Computed values

We ran rSCAN on AlAs6Ga4In in No. 21 (remark: doubtful: it includes the strain energy of another functional's geometry) and found that its enthalpy of mixing ΔH_mix from the I-4m2 end members InGa2As3 and AlGa2As3 is -0.263 meV atom⁻¹.